DFT results

r²SCAN+rVV10 run on amorphous phase of Na2Si2O5, reaction Na-O + HF → Na-F + H-O of one molecule with one Na-O bond, at one 2.23 Å bond picked as typical, with the attacked Na bonded to 5 O, and the leaving O to 1 Si and 3 Na at angles of 97°, 97° and 134° to the bond, before the molecule comes (remark: a learned potential made the glass) finished: net Bader charge of the sodium atom under attack = 0.88 e, Bader charge of the leaving oxygen = -1.62 e